Calculated properties

## Co3Pd5 [Pmm2]
SevenNet-0 (machine-learned potential) results
formation energy from the elements: 0.05 eV/atom